Within DFT-PBEsol, tetragonal ZrGa2Al in I-4m2 is found to have a lowest Γ-point phonon frequency excluding acoustic modes (imaginary reported as negative) of 68.63 cm⁻¹.
Within rVV10, monoclinic Hf2Zr2SnS10 in C2/m is found to have a lowest Γ-point phonon frequency excluding acoustic modes (imaginary reported as negative) of 33.94 cm⁻¹.
Within DFT-PBEsol, tetragonal MgTi4Rh5 in P4/mmm is found to have a lowest Γ-point phonon frequency excluding acoustic modes (imaginary reported as negative) of 61.90 cm⁻¹.
CaScSb in I4/mmm was studied in DFT-PBEsol, where its lowest Γ-point phonon frequency excluding acoustic modes (imaginary reported as negative) equals 82.41 cm⁻¹.
trigonal GdLa2O3 in P-3m1 was studied in DFT-r2SCAN, where its lowest Γ-point phonon frequency excluding acoustic modes (imaginary reported as negative) equals 92.76 cm⁻¹.
Hf2RuPdBi2 in I-42d was studied in PET-OMat-S (machine-learned potential), where its lowest Γ-point phonon frequency excluding acoustic modes (imaginary reported as negative) equals 70.36 cm⁻¹.
orthorhombic ZrMoO4 in Cmmm was studied in DFT-PBEsol, where its lowest Γ-point phonon frequency excluding acoustic modes (imaginary reported as negative) equals 121.5 cm⁻¹.
Within PET-OMat-S (machine-learned potential), hexagonal Mg6Y2Zr in P6/mmm is found to have a lowest Γ-point phonon frequency excluding acoustic modes (imaginary reported as negative) of 72.58 cm⁻¹.
Within DFT-PBEsol, cubic TiRuFeAl in F-43m is found to have a lowest Γ-point phonon frequency excluding acoustic modes (imaginary reported as negative) of 213.5 cm⁻¹.
Within MACE-MPA-0 (machine-learned potential), hexagonal Ca6Pd2Ge in P-62m is found to have a lowest Γ-point phonon frequency excluding acoustic modes (imaginary reported as negative) of 30.98 cm⁻¹.
trigonal TaNbCN in P3m1 was studied in DFT-PBEsol, where its lowest Γ-point phonon frequency excluding acoustic modes (imaginary reported as negative) equals 158.2 cm⁻¹.
orthorhombic Ni5Si in Pmmn was studied in MACE-MPA-0 (machine-learned potential), where its lowest Γ-point phonon frequency excluding acoustic modes (imaginary reported as negative) equals 71.63 cm⁻¹.
Within SevenNet-l3i5 (machine-learned potential), monoclinic FeCo6Ga3 in P21/m is found to have a lowest Γ-point phonon frequency excluding acoustic modes (imaginary reported as negative) of 64.82 cm⁻¹.
monoclinic Pt2Ni2Cu5Al in C2 was studied in SevenNet-l3i5 (machine-learned potential), where its lowest Γ-point phonon frequency excluding acoustic modes (imaginary reported as negative) equals 67.21 cm⁻¹.
orthorhombic RhNi3 in Pmmn was studied in PET-OMat-S (machine-learned potential), where its lowest Γ-point phonon frequency excluding acoustic modes (imaginary reported as negative) equals 128.1 cm⁻¹.
CaPd2Au4 in I4/mmm was studied in DFT-PBEsol, where its lowest Γ-point phonon frequency excluding acoustic modes (imaginary reported as negative) equals 46.86 cm⁻¹.